Calculated properties

According to DFT-PBEsol, Hg2CuTi-type Ti₂CoAl has a min. optical phonon freq. at Γ (imag. as negative) of 163.8 1/cm.
At the PET-OMAD-S+D3(BJ) (machine-learned potential) level, ordered In₀.₅Ga₀.₂₅Al₀.₂₅Sb [R3m] shows a min. optical phonon freq. at Γ (imag. as negative) of 28.44 1/cm, a directionally averaged lattice thermal conductivity κL at 300 K of 8.576 W m-1 K-1, a lattice contribution to the thermal conductivity normal to the c axis at 300 K of 9.598 W m-1 K-1, a c-axis component of the lattice thermal conductivity tensor at 300 K of 6.533 W m-1 K-1 and a direction-averaged lattice contribution to the thermal conductivity at 300 K with every element isotopically pure of 8.636 W m-1 K-1.